Calculated properties

Y diffusion along the (10-12)[1-210] symmetric tilt grain boundary in hcp Ru by PBEsol (remark: the same calculation in r2SCAN missed its lab check) => sum of migration energy along [1-210] and any defect formation energy 3.71 eV, sum of migration energy along [10-1-1] and any defect formation energy 5.12 eV, minimum activation energy over directions, referenced to bulk diffusion -0.89 eV, lowest grain-boundary diffusion activation energy relative to bulk, including the segregation energy -2.41 eV
W diffusion in bulk Ir by RPBE (remark: the same calculation in r2SCAN missed its lab check) => Arrhenius activation energy for diffusion, including any point-defect formation term 4.58 eV
Ru migration along the Σ9 (114)[1-10] symmetric tilt GB of bcc Mo by PBEsol (remark: the same calculation in r2SCAN missed its lab check) => sum of migration energy along [1-10] and any defect formation energy 2.17 eV, sum of migration energy along [22-1] and any defect formation energy 3.03 eV, minimum activation energy over directions, referenced to bulk diffusion -1.59 eV, lowest grain-boundary diffusion activation energy relative to bulk, including the segregation energy -2.70 eV